Calculated properties

Task: estimate the PET-OMat-S (machine-learned potential) result for Al5Nb in No. 167.
Answer: lowest optical phonon at the zone centre (negative if imaginary) 145.1 cm⁻¹

Task: estimate the GFN1-xTB (tight binding) result for As3GaIn3P in No. 160 (-1.5% uniaxial strain along [11-20]).
Answer: energy relative to the unstrained cell 0.977 meV/atom and uniaxial stress, positive in tension -0.803 GPa

Task: estimate the GGA-PBEsol result for TaPbSe2 in P-6m2 (-3% uniaxial strain along [11-20], other dimensions held).
Answer: lowest optical phonon at the zone centre (negative if imaginary) 18.89 cm⁻¹

Task: estimate the MACE-MPA-0 (machine-learned potential) result for Cd3SeTe2 in No. 119.
Answer: shear modulus (Hill average) 12.15 GPa, Young's modulus (Hill average) 32.65 GPa, elastic constant C11 55.28 GPa, elastic constant C12 18.49 GPa, elastic constant C13 30.13 GPa and elastic constant C33 45.07 GPa

Task: estimate the r2SCAN+rVV10 result for Ge2NbTi in No. 38.
Answer: density of states at the Fermi level 0.387 states/eV per atom and mean Fermi velocity 6.431 10⁵ m/s

Task: estimate the PBE+D3 result for BiKO2 in No. 166 (at 2.5 GPa) (remark: doubtful).
Answer: hole mass (harmonic mean over directions) 2.232 m_e

Q: What does GGA-PBE give for AsBrCaCd in No. 25?
A: The energy of formation is -0.9 eV/atom.

Task: estimate the r²SCAN result for ReS2Se2W in No. 187 (remark: doubtful: it includes the strain energy of another functional's geometry).
Answer: energy of formation -0.5 eV/atom